When AlLaTe₂ in Pm, no. 6 (uniaxial [001] strain of -3.6%, laterally clamped) is calculated with r2SCAN+SOC, the strain-induced change in total energy is 14.21 meV per atom and the uniaxial normal stress (compression negative) is -4.452 GPa.

When Pb₃Si in Pmma, no. 51 is calculated with r²SCAN, the DOS within ~0.2 eV of EF is 0.243 states/eV per atom.